Calculated properties

At the WC level, rhombohedral Y2TeH4 in R-3m shows a hole mass (harmonic mean over directions) of 0.117 m_e.

According to HSEsol+SOC, orthorhombic Cs2GeP2 in Ibam has a calculated smallest direct gap of 2.359 eV.